1. B2NSb [R3m]: DFT (PBEsol) ρ 5.510 g/cm^3, mean nearest-neighbor separation 1.775 angstrom, unit-cell parameter a 3.195 angstrom, lattice constant c 16.09 angstrom, ⟨d⟩ from the Sb site to its 4 NNs 2.183 angstrom
2. AuNb6Pt [Pm-3], -1.6% biaxial strain in the (001) plane: DFT (r2SCAN) ρ 11.53 g/cm^3, mean nearest-neighbor separation 2.614 angstrom, d_min(Pt–first shell) 2.848 angstrom, first-shell Pt bond distance (max.) 2.904 angstrom, strain perpendicular to the (001) plane 0.950 %
3. N3Ta2Zr [P-3m1]: DFT (PBEsol) ρ 12.62 g/cm^3, mean nearest-neighbor separation 2.196 angstrom, unit-cell parameter a 3.131 angstrom, lattice constant c 7.669 angstrom, ⟨d⟩ from the Ta site to its 6 NNs 2.186 angstrom
4. CdO4SiZn [Pmc21]: DFT (PBEsol) ρ 6.412 g/cm^3, mean nearest-neighbor separation 1.902 angstrom, unit-cell parameter a 2.845 angstrom, unit-cell edge length b 5.182 angstrom, lattice constant c 9.482 angstrom, ⟨d⟩ from the Si site to its 6 NNs 1.833 angstrom